Compound; System; Functional; Remark; Result
a-InGaZnO (In:Ga:Zn = 1:4:1); "O atom (bonded to 1 In and 2 Ga; 3.72 Å from the defect) at an O vacancy (charge 0; the missing O was bonded to 1 In and 3 Ga; nearest metals Ga at 1.5 Å, Ga at 2.0 Å, Ga at 2.4 Å, In at 2.5 Å and Ga at 3.2 Å)"; HSE06 on r2SCAN geometries; "such values missed their lab check; a learned potential made the glass"; quadrupole coupling C_Q of ¹⁷O -6.33 MHz
amorphous In-Zn oxide (In:Zn = 1:3); "O atom (bonded to 1 In and 3 Zn; 3.18 Å from the defect) at interstitial H (charge -1; as H on metal; nearest metals Zn at 1.7 Å, In at 1.9 Å, Zn at 2.2 Å, In at 2.5 Å and Zn at 2.9 Å)"; LAK on r2SCAN geometries; "such values missed their lab check; a learned potential made the glass; usually not the lowest form at this charge"; quadrupole coupling C_Q of ¹⁷O 3.20 MHz
amorphous form of Ga2O3; "O atom (bonded to 3 Ga; 3.62 Å from the defect) at interstitial H (charge -1; as a hydroxyl; nearest metals Ga at 2.4 Å, Ga at 2.5 Å, Ga at 2.7 Å, Ga at 3.3 Å and Ga at 3.3 Å)"; r²SCAN; "such values missed their lab check; a learned potential made the glass; metals trap two of the electrons; includes a lasting rearrangement of the glass"; "quadrupole coupling C_Q of ¹⁷O 6.64 MHz; field-gradient asymmetry η 0.44"
amorphous In-Ga-Zn oxide (In:Ga:Zn = 1:1:2); "O atom (bonded to 1 In, 1 Ga and 1 Zn; to 1 In, 1 Ga and 2 Zn without the defect; 2.44 Å from the defect) at an O vacancy holding one H (charge +1; as H on metal; the missing O was bonded to 1 In and 2 Zn; nearest metals Zn at 1.9 Å, Zn at 1.9 Å, In at 2.8 Å, Ga at 3.2 Å and Ga at 3.4 Å)"; LAK on r2SCAN geometries; "such values missed their lab check; a learned potential made the glass"; quadrupole coupling C_Q of ¹⁷O 4.34 MHz
amorphous In-Zn mixed oxide with a molar In-to-Zn ratio of 1:5; "O atom (bonded to 1 In and 3 Zn; 3.64 Å from the defect) at interstitial H (charge +1; as a hydroxyl; nearest metals Zn at 2.2 Å, Zn at 2.4 Å, Zn at 2.5 Å, Zn at 2.6 Å and Zn at 3.0 Å)"; LAK on r2SCAN geometries; "such values missed their lab check; a learned potential made the glass; includes a lasting rearrangement of the glass"; quadrupole coupling C_Q of ¹⁷O 2.86 MHz
amorphous In-Ga oxide (In:Ga = 1:1); "O atom (bonded to 2 In and 2 Ga; 2.52 Å from the defect) at an O vacancy holding two H (charge +2; as one H on metal and a hydroxyl; the missing O was bonded to 3 In and 1 Ga; nearest metals In at 2.0 Å, In at 2.2 Å, Ga at 2.4 Å, In at 2.8 Å and In at 3.8 Å)"; HSE06 on r2SCAN geometries; "such values missed their lab check; a learned potential made the glass"; quadrupole coupling C_Q of ¹⁷O -3.14 MHz
amorphous In-Ga-Zn oxide (In:Ga:Zn = 1:2:1); "O atom (bonded to 1 Ga and 2 Zn; 3.48 Å from the defect) at interstitial H (charge -1; as H on metal; nearest metals Zn at 1.6 Å, Ga at 1.8 Å, Ga at 2.6 Å, Ga at 3.2 Å and In at 3.2 Å)"; HSE06 on r2SCAN geometries; "such values missed their lab check; a learned potential made the glass; usually not the lowest form at this charge; includes a lasting rearrangement of the glass"; quadrupole coupling C_Q of ¹⁷O 4.59 MHz
amorphous Ga-Zn mixed oxide with a molar Ga-to-Zn ratio of 5:1; O atom (bonded to 3 Ga at 1.94 to 1.97 Å), defect-free, quenched sample 6; r2SCAN with semicore states; "such values missed their lab check; a learned potential made the glass"; quadrupole coupling C_Q of ¹⁷O 3.07 MHz
a-InGaZnO (In:Ga:Zn = 1:3:6); "O atom (neighbours Ga at 1.88 Å (which has 4 O), Zn at 2.06 Å (4 O), Zn at 2.09 Å (4 O), In at 2.17 Å (5 O); 2.38 Å from the defect) at an O vacancy (charge +2; the missing O was bonded to 1 Ga and 3 Zn; nearest metals Zn at 2.2 Å, Ga at 2.3 Å, Zn at 2.5 Å, Zn at 2.6 Å and Ga at 3.1 Å)"; HSE06 on r2SCAN geometries; "such values missed their lab check; a learned potential made the glass; includes a lasting rearrangement of the glass"; "quadrupole coupling C_Q of ¹⁷O -2.23 MHz; field-gradient asymmetry η 0.82"
amorphous Ga-Zn mixed oxide with a molar Ga-to-Zn ratio of 1:2; O atom (bonded to 4 Zn at 1.91 to 2.08 Å), defect-free, quenched sample 4; r2SCAN with semicore states; "such values missed their lab check; a learned potential made the glass"; quadrupole coupling C_Q of ¹⁷O -2.41 MHz
amorphous In-Ga mixed oxide with a molar In-to-Ga ratio of 1:2; "O atom (bonded to 1 In and 2 Ga; 2.75 Å from the defect) at interstitial H (charge -1; as a hydroxyl; nearest metals Ga at 2.4 Å, In at 2.6 Å, Ga at 2.7 Å, Ga at 2.8 Å and Ga at 3.1 Å)"; LAK on r2SCAN geometries; "such values missed their lab check; a learned potential made the glass; metals trap two of the electrons, and in HSE06 such forms are almost never as stable as charge +1; includes a lasting rearrangement of the glass"; quadrupole coupling C_Q of ¹⁷O 4.86 MHz
amorphous In-Ga-Zn oxide (In:Ga:Zn = 2:1:2); "O atom (bonded to 1 Ga and 2 Zn; to 1 In, 1 Ga and 2 Zn without the defect; 2.99 Å from the defect) at an O vacancy holding one H (charge +1; as H on metal; the missing O was bonded to 3 In and 1 Zn; nearest metals In at 1.8 Å, Zn at 2.0 Å, In at 2.2 Å, Ga at 3.5 Å and Zn at 3.7 Å)"; HSE06 on r2SCAN geometries; "such values missed their lab check; a learned potential made the glass; includes a lasting rearrangement of the glass; the sign means little, as η is near 1"; quadrupole coupling C_Q of ¹⁷O -2.40 MHz
amorphous In-Ga-Zn oxide (In:Ga:Zn = 2:1:3); "O atom (neighbours Ga at 1.89 Å (which has 5 O), Zn at 2.07 Å (4 O), In at 2.13 Å (5 O); 2.5 Å from the defect) at interstitial H (charge -1; as H on metal; nearest metals In at 1.8 Å, Ga at 1.9 Å, Zn at 2.5 Å, Zn at 3.2 Å and In at 3.3 Å)"; HSE06 on r2SCAN geometries; "such values missed their lab check; a learned potential made the glass; usually not the lowest form at this charge; includes a lasting rearrangement of the glass"; "quadrupole coupling C_Q of ¹⁷O 5.38 MHz; field-gradient asymmetry η 0.68"
amorphous Ga-Zn oxide (Ga:Zn = 2:1); "O atom (bonded to 2 Ga and 1 Zn; 3.38 Å from the defect) at interstitial H (charge +1; as a hydroxyl; nearest metals Ga at 2.2 Å, Ga at 2.4 Å, Ga at 2.6 Å, Ga at 3.1 Å and Zn at 3.3 Å)"; LAK on r2SCAN geometries; "such values missed their lab check; a learned potential made the glass"; quadrupole coupling C_Q of ¹⁷O 6.03 MHz
amorphous Ga-Zn mixed oxide with a molar Ga-to-Zn ratio of 1:1; "O atom (bonded to 2 Ga and 1 Zn; 3.25 Å from the defect) at an O vacancy holding two H (charge 0; as two H on metals; the missing O was bonded to 2 Ga and 1 Zn; nearest metals Ga at 1.8 Å, Ga at 2.1 Å, Zn at 2.1 Å, Ga at 3.5 Å and Zn at 3.7 Å)"; LAK on r2SCAN geometries; "such values missed their lab check; a learned potential made the glass"; quadrupole coupling C_Q of ¹⁷O 4.68 MHz
amorphous In-Ga mixed oxide with a molar In-to-Ga ratio of 1:5; O atom (bonded to 1 In and 2 Ga at 1.85 to 2.07 Å), defect-free, quenched sample 6; LAK on r2SCAN geometries; "such values missed their lab check; a learned potential made the glass"; quadrupole coupling C_Q of ¹⁷O 5.68 MHz
a-InGaZnO (In:Ga:Zn = 3:2:1); "O atom (bonded to 3 In and 1 Ga; 3.41 Å from the defect) at an O vacancy holding two H (charge +2; as one H on metal and a hydroxyl; the missing O was bonded to 1 In, 1 Ga and 1 Zn; nearest metals Zn at 1.9 Å, Ga at 1.9 Å, In at 2.3 Å, Ga at 3.3 Å and In at 3.7 Å)"; r²SCAN; "such values missed their lab check; a learned potential made the glass"; "quadrupole coupling C_Q of ¹⁷O 2.73 MHz; field-gradient asymmetry η 0.83"
amorphous form of In2O3; "O atom (bonded to 3 In; 3.40 Å from the defect) at interstitial H (charge -1; as a hydroxyl; nearest metals In at 2.6 Å, In at 2.7 Å, In at 2.7 Å, In at 2.8 Å and In at 2.9 Å)"; HSE06 on r2SCAN geometries; "such values missed their lab check; a learned potential made the glass; it may ionize in a larger cell; metals trap two of the electrons, and in HSE06 such forms are almost never as stable as charge +1; includes a lasting rearrangement of the glass"; quadrupole coupling C_Q of ¹⁷O 4.56 MHz
a-InGaZnO (In:Ga:Zn = 1:3:2); O atom (bonded to 2 Ga and 1 Zn at 1.84 to 2.01 Å), defect-free, quenched sample 6; r2SCAN with semicore states; "such values missed their lab check; a learned potential made the glass"; quadrupole coupling C_Q of ¹⁷O 5.55 MHz
a-InGaZnO (In:Ga:Zn = 2:3:1); "O atom (bonded to 1 In, 1 Ga and 1 Zn; 2.84 Å from the defect) at interstitial H (charge -1; as H on metal; nearest metals In at 1.7 Å, Zn at 2.7 Å, Zn at 2.9 Å, Ga at 3.3 Å and Ga at 3.8 Å)"; LAK on r2SCAN geometries; "such values missed their lab check; a learned potential made the glass; usually not the lowest form at this charge; includes a lasting rearrangement of the glass"; quadrupole coupling C_Q of ¹⁷O 4.01 MHz
amorphous In-Zn mixed oxide with a molar In-to-Zn ratio of 1:1; O atom (bonded to 1 In and 3 Zn at 1.95 to 2.17 Å), defect-free, quenched sample 6; r2SCAN with semicore states; "such values missed their lab check; a learned potential made the glass"; quadrupole coupling C_Q of ¹⁷O 2.79 MHz
amorphous Ga-Zn oxide (Ga:Zn = 1:5); "O atom (bonded to 4 Zn; 2.65 Å from the defect) at interstitial H (charge -1; as H on metal; nearest metals Zn at 1.7 Å, Zn at 1.7 Å, Zn at 2.2 Å, Zn at 2.8 Å and Zn at 3.4 Å)"; r²SCAN; "such values missed their lab check; a learned potential made the glass; usually not the lowest form at this charge"; "quadrupole coupling C_Q of ¹⁷O -2.01 MHz; field-gradient asymmetry η 0.77"
a-InGaZnO (In:Ga:Zn = 5:1:6); "O atom (of a hydroxyl; neighbours In at 2.12 Å (which has 5 O), In at 2.14 Å (5 O), In at 2.63 Å (6 O); H at 0.991 Å; 0.99 Å from the defect) at interstitial H (charge +1; as a hydroxyl; nearest metals Ga at 2.6 Å, In at 2.7 Å, In at 2.8 Å, In at 2.9 Å and Zn at 3.3 Å)"; HSE06 on r2SCAN geometries; "such values missed their lab check; a learned potential made the glass; the sign means little, as η is near 1"; "quadrupole coupling C_Q of ¹⁷O -5.67 MHz; field-gradient asymmetry η 0.94"
amorphous In-Ga mixed oxide with a molar In-to-Ga ratio of 3:1; "O atom (bonded to 3 In; to 4 In without the defect; 2.68 Å from the defect) at an O vacancy (charge 0; the missing O was bonded to 4 In; nearest metals In at 1.7 Å, In at 2.2 Å, In at 2.4 Å, In at 2.8 Å and In at 3.3 Å)"; r²SCAN; "such values missed their lab check; a learned potential made the glass; it may ionize in a larger cell"; "quadrupole coupling C_Q of ¹⁷O 3.01 MHz; field-gradient asymmetry η 0.64"